Simulation summary

At the DFT-PBEsol level, the band of the symmetric B-H stretch of BH2 bonded to two Si (one mode per cell) at the reacting site after the step B2H6(g) → BH3* + BH3(g) (at the two atoms of one dimer (bare Si and bare Si)) on otherwise H-terminated Si0.25Ge0.75(001)-(2×1) (slab model with a cell area of 2.5 nm²) (remark: the product may have lower forms) shows a harmonic wavenumber of 2453 cm-1.